First-principles data

Calculations on OsSbSe (P21/c, monoclinic) with r2SCAN yield a root-mean-square displacement of Os along one axis at 298 K of 0.051 Å, a root-mean-square displacement of Sb along one axis at 298 K of 0.059 Å and a root-mean-square displacement of Se along one axis at 298 K of 0.058 Å.
Calculations on O8Rb3Ta (I-42m, tetragonal) with r2SCAN yield a root-mean-square displacement of Rb along one axis at 298 K of 0.157 Å, a root-mean-square displacement of Ta along one axis at 298 K of 0.099 Å and a root-mean-square displacement of O along one axis at 298 K of 0.140 Å.
Calculations on Bi3S6Sc (R-3, rhombohedral) with r²SCAN+rVV10 yield a root-mean-square displacement of Bi along one axis at 298 K of 0.121 Å, a root-mean-square displacement of Sc along one axis at 298 K of 0.109 Å and a root-mean-square displacement of S along one axis at 298 K of 0.120 Å.
With r²SCAN+U, we obtain for Sr3MnTi2O9 (P-3m1) a root-mean-square displacement of Sr along one axis at 298 K of 0.077 Å, a root-mean-square displacement of Mn along one axis at 298 K of 0.049 Å, a root-mean-square displacement of Ti along one axis at 298 K of 0.058 Å and a root-mean-square displacement of O along one axis at 298 K of 0.084 Å.
With r²SCAN+U, we obtain for CoF4K2 (C2/m, monoclinic) a root-mean-square displacement of K along one axis at 298 K of 0.127 Å, a root-mean-square displacement of Co along one axis at 298 K of 0.086 Å and a root-mean-square displacement of F along one axis at 298 K of 0.133 Å.
Calculations on LaRh2O6 (P-31m) with r2SCAN yield a root-mean-square displacement of La along one axis at 298 K of 0.091 Å, a root-mean-square displacement of Rh along one axis at 298 K of 0.072 Å and a root-mean-square displacement of O along one axis at 298 K of 0.100 Å.
Calculations on Al16Hf6Pt7 (Fm-3m, cubic) with r2SCAN yield a root-mean-square displacement of Hf along one axis at 298 K of 0.068 Å, a root-mean-square displacement of Pt along one axis at 298 K of 0.068 Å and a root-mean-square displacement of Al along one axis at 298 K of 0.072 Å.
With r2SCAN, we obtain for B6O18SnSr7 (R-3, rhombohedral) a root-mean-square displacement of Sr along one axis at 298 K of 0.094 Å, a root-mean-square displacement of Sn along one axis at 298 K of 0.067 Å, a root-mean-square displacement of B along one axis at 298 K of 0.083 Å and a root-mean-square displacement of O along one axis at 298 K of 0.102 Å.
With r2SCAN, we obtain for SrCaB5O9Cl·H2O (P1, triclinic) a root-mean-square displacement of Sr along one axis at 298 K of 0.113 Å, a root-mean-square displacement of Ca along one axis at 298 K of 0.093 Å, a root-mean-square displacement of H along one axis at 298 K of 0.174 Å, a root-mean-square displacement of B along one axis at 298 K of 0.074 Å, a root-mean-square displacement of O along one axis at 298 K of 0.090 Å and a root-mean-square displacement of Cl along one axis at 298 K of 0.130 Å.
With r²SCAN+rVV10, we obtain for BaYSe2F (P4/mmm) a root-mean-square displacement of Ba along one axis at 298 K of 0.145 Å, a root-mean-square displacement of Y along one axis at 298 K of 0.080 Å, a root-mean-square displacement of Se along one axis at 298 K of 0.127 Å and a root-mean-square displacement of F along one axis at 298 K of 0.185 Å.
Calculations on Rb2MnH5 (P4/mmm) with r2SCAN yield a root-mean-square displacement of Rb along one axis at 298 K of 0.166 Å, a root-mean-square displacement of Mn along one axis at 298 K of 0.121 Å and a root-mean-square displacement of H along one axis at 298 K of 0.191 Å.
With r2SCAN, we obtain for LaO6ScTe (P-31c, trigonal) a root-mean-square displacement of La along one axis at 298 K of 0.081 Å, a root-mean-square displacement of Sc along one axis at 298 K of 0.076 Å, a root-mean-square displacement of Te along one axis at 298 K of 0.063 Å and a root-mean-square displacement of O along one axis at 298 K of 0.090 Å.
Calculations on half-Heusler CoHfSb with r2SCAN yield a root-mean-square displacement of Hf along one axis at 298 K of 0.059 Å, a root-mean-square displacement of Co along one axis at 298 K of 0.061 Å and a root-mean-square displacement of Sb along one axis at 298 K of 0.060 Å.
Calculations on InCr(BO3)2 (R-3) with r²SCAN+U yield a root-mean-square displacement of In along one axis at 298 K of 0.060 Å, a root-mean-square displacement of Cr along one axis at 298 K of 0.054 Å, a root-mean-square displacement of B along one axis at 298 K of 0.064 Å and a root-mean-square displacement of O along one axis at 298 K of 0.071 Å.
Calculations on YPd2Ga (Pnma) with r2SCAN yield a root-mean-square displacement of Y along one axis at 298 K of 0.097 Å, a root-mean-square displacement of Pd along one axis at 298 K of 0.095 Å and a root-mean-square displacement of Ga along one axis at 298 K of 0.087 Å.
Calculations on O3VZn (Pnma, orthorhombic) with r²SCAN+U yield a root-mean-square displacement of Zn along one axis at 298 K of 0.085 Å, a root-mean-square displacement of V along one axis at 298 K of 0.063 Å and a root-mean-square displacement of O along one axis at 298 K of 0.075 Å.
With r²SCAN+rVV10, we obtain for AsBa2BiZn (P21/m, monoclinic) a root-mean-square displacement of Ba along one axis at 298 K of 0.124 Å, a root-mean-square displacement of Zn along one axis at 298 K of 0.127 Å, a root-mean-square displacement of Bi along one axis at 298 K of 0.120 Å and a root-mean-square displacement of As along one axis at 298 K of 0.116 Å.
Calculations on BiCa4OP (I4mm, tetragonal) with r2SCAN yield a root-mean-square displacement of Ca along one axis at 298 K of 0.111 Å, a root-mean-square displacement of Bi along one axis at 298 K of 0.090 Å, a root-mean-square displacement of P along one axis at 298 K of 0.098 Å and a root-mean-square displacement of O along one axis at 298 K of 0.088 Å.
With r2SCAN, we obtain for O4SnTi (Cm, monoclinic) a root-mean-square displacement of Ti along one axis at 298 K of 0.068 Å, a root-mean-square displacement of Sn along one axis at 298 K of 0.057 Å and a root-mean-square displacement of O along one axis at 298 K of 0.073 Å.
With r²SCAN+rVV10, we obtain for LaAu3(CN)6·3H2O (P63/mcm, hexagonal) a root-mean-square displacement of La along one axis at 298 K of 0.099 Å, a root-mean-square displacement of Au along one axis at 298 K of 0.134 Å, a root-mean-square displacement of C along one axis at 298 K of 0.137 Å, a root-mean-square displacement of O along one axis at 298 K of 0.210 Å, a root-mean-square displacement of N along one axis at 298 K of 0.155 Å and a root-mean-square displacement of H along one axis at 298 K of 0.234 Å.
With r2SCAN, we obtain for HNa2O3P (P21/c, monoclinic) a root-mean-square displacement of Na along one axis at 298 K of 0.128 Å, a root-mean-square displacement of H along one axis at 298 K of 0.170 Å, a root-mean-square displacement of P along one axis at 298 K of 0.096 Å and a root-mean-square displacement of O along one axis at 298 K of 0.123 Å.
With r²SCAN+rVV10, we obtain for AgF12Rh2 (P-1, triclinic) a root-mean-square displacement of Ag along one axis at 298 K of 0.138 Å, a root-mean-square displacement of Rh along one axis at 298 K of 0.139 Å and a root-mean-square displacement of F along one axis at 298 K of 0.175 Å.
Calculations on BaCaZnSb2 (Cmc21) with r²SCAN+rVV10 yield a root-mean-square displacement of Ba along one axis at 298 K of 0.116 Å, a root-mean-square displacement of Ca along one axis at 298 K of 0.106 Å, a root-mean-square displacement of Zn along one axis at 298 K of 0.118 Å and a root-mean-square displacement of Sb along one axis at 298 K of 0.098 Å.
Calculations on B2Fe5P (I4/mcm, tetragonal) with r2SCAN yield a root-mean-square displacement of Fe along one axis at 298 K of 0.063 Å, a root-mean-square displacement of B along one axis at 298 K of 0.067 Å and a root-mean-square displacement of P along one axis at 298 K of 0.062 Å.
Calculations on Ca3MnN3 (Cmcm, orthorhombic) with r2SCAN yield a root-mean-square displacement of Ca along one axis at 298 K of 0.081 Å, a root-mean-square displacement of Mn along one axis at 298 K of 0.066 Å and a root-mean-square displacement of N along one axis at 298 K of 0.084 Å.
Calculations on Ra3S5Ti (I4/mcm, tetragonal) with r²SCAN+rVV10 yield a root-mean-square displacement of Ra along one axis at 298 K of 0.108 Å, a root-mean-square displacement of Ti along one axis at 298 K of 0.089 Å and a root-mean-square displacement of S along one axis at 298 K of 0.122 Å.
Calculations on Sc8Te (P-62m, hexagonal) with r2SCAN yield a root-mean-square displacement of Sc along one axis at 298 K of 0.093 Å and a root-mean-square displacement of Te along one axis at 298 K of 0.087 Å.
With r2SCAN, we obtain for Bi2CoHf6 (P-62m, hexagonal) a root-mean-square displacement of Hf along one axis at 298 K of 0.076 Å, a root-mean-square displacement of Co along one axis at 298 K of 0.095 Å and a root-mean-square displacement of Bi along one axis at 298 K of 0.069 Å.
With r2SCAN, we obtain for Hf2PdRuSb2 (I-42d, tetragonal) a root-mean-square displacement of Hf along one axis at 298 K of 0.064 Å, a root-mean-square displacement of Ru along one axis at 298 K of 0.062 Å, a root-mean-square displacement of Pd along one axis at 298 K of 0.068 Å and a root-mean-square displacement of Sb along one axis at 298 K of 0.065 Å.
Calculations on B6GaO18ScSr6 (R-3, rhombohedral) with r2SCAN yield a root-mean-square displacement of Sr along one axis at 298 K of 0.081 Å, a root-mean-square displacement of Sc along one axis at 298 K of 0.069 Å, a root-mean-square displacement of Ga along one axis at 298 K of 0.067 Å, a root-mean-square displacement of B along one axis at 298 K of 0.074 Å and a root-mean-square displacement of O along one axis at 298 K of 0.087 Å.
With r2SCAN, we obtain for Th3N4 (R-3m) a root-mean-square displacement of Th along one axis at 298 K of 0.068 Å and a root-mean-square displacement of N along one axis at 298 K of 0.093 Å.
Calculations on HgInPSe (R3m, rhombohedral) with r²SCAN+rVV10 yield a root-mean-square displacement of Hg along one axis at 298 K of 0.188 Å, a root-mean-square displacement of In along one axis at 298 K of 0.118 Å, a root-mean-square displacement of P along one axis at 298 K of 0.112 Å and a root-mean-square displacement of Se along one axis at 298 K of 0.138 Å.